Simulation summary

At the PBE level, CdIn<sub>2</sub>GeO<sub>6</sub> (space group P-6m2) (at 16 GPa) shows a lattice constant a of 3.458 Å, a c-axis length of 11.83 Å, a density ρ of 6.923 g/cm3, a mean distance to the closest neighbouring atom of 1.968 Å, a shortest Cd nearest-neighbour distance of 1.996 Å and a maximum first-shell bond length around cadmium of 1.996 Å.
At the LDA level, Mg<sub>2</sub>TiSn<sub>3</sub>O<sub>10</sub> (space group Cm) (+0.75% biaxial strain in the (001) plane) shows a lattice constant a of 10.21 Å, a unit-cell parameter b of 3.895 Å, a c-axis length of 10.04 Å, a density ρ of 5.095 g/cm3, a mean distance to the closest neighbouring atom of 1.973 Å and a shortest O nearest-neighbour distance of 1.835 Å.
According to PBE, NaLaO2 (space group R-3m) (remark: doubtful; without LO-TO splitting) has a highest optical phonon frequency at Γ of 413 1/cm.
At the rVV10 level, ScPbPI<sub>2</sub> (space group P-6m2) shows a calculated minimum direct band gap of 0.788 eV.
According to revPBE, AuAg<sub>3</sub>In<sub>2</sub> (space group P-6m2) (on the lattice of AuCu3In2) has a mean density of states in a window of roughly ±0.2 eV centred on E<sub>F</sub> of 0.179 states/eV per atom.
According to r2SCAN, SiO<sub>2</sub> (space group Ima2) (remark: doubtful) has a hole conductivity effective mass (directional harmonic mean) of 3.781 m0.
At the PET-OMat-S+D3(BJ) (machine-learned potential) level, MgI<sub>2</sub> (space group R-3m) (+3% biaxial strain in the (0001) plane) (remark: without LO-TO splitting) shows a highest optical phonon frequency at Γ of 248 1/cm.
According to Stillinger-Weber (force field), ordered Cd<sub>0.5</sub>Hg<sub>0.5</sub>S (space group R3m) has a mean atomic volume of 25.0 Å3/atom.
According to rev-vdW-DF2, Ta5VN6 (space group P-6) (+1% uniaxial strain along [1-100], other dimensions held) has a mean density of states in a window of roughly ±0.4 eV centred on E<sub>F</sub> of 0.177 states/eV per atom.
According to PET-OMat-S (machine-learned potential), Ru3Sn2 (space group R-3m) has a Hill shear modulus of 24.99 GPa, a polycrystalline Young's modulus (Hill) of 71.06 GPa, an elastic stiffness coefficient c<sub>11</sub> of 200.0 GPa, an elastic stiffness coefficient c<sub>12</sub> of 177.6 GPa, an elastic stiffness coefficient c<sub>13</sub> of 83.46 GPa and an elastic stiffness coefficient c<sub>33</sub> of 275.8 GPa.
According to vdW-DF-cx, In<sub>2</sub>O (space group Pn-3m) has a calculated band gap E<sub>g</sub> of 0.00 eV.
In experiments on In (face-centred tetragonal, I4/mmm), the density is 7.31 g/cm³ (293 K). At the PBE level, In (space group Fm-3m) shows a density ρ of 6.964 g/cm3, a mean distance to the closest neighbouring atom of 3.383 Å, a lattice constant a of 4.784 Å and a mean In-site bond distance (CN = 12) of 3.383 Å.
At the HSE06 level, Al<sub>5</sub>Sb<sub>4</sub>Bi (space group R3m) shows a calculated band gap E<sub>g</sub> of 1.59 eV.
At the PBE level, AgHTa<sub>2</sub>O<sub>6</sub> (space group R3) shows an electron band mass of 1.32 m0.
At the PBEsol level, Mg3HgSTe3 (space group Pmm2) (+1% uniaxial strain along [100], other dimensions held) shows a mean distance to the closest neighbouring atom of 2.635 Å, a shortest S nearest-neighbour distance of 2.450 Å and a maximum first-shell bond length around sulfur of 2.649 Å.
According to PBE, WTiO<sub>4</sub> (space group Cmmm) (+2.4% shear strain between [100] and [010]) has a mean density of states in a window of roughly ±0.2 eV centred on E<sub>F</sub> of 0.628 states/eV per atom, an E<sub>strained</sub> − E<sub>unstrained</sub> of 0.967 meV atom⁻¹ and a shear stress of 1.176 GPa.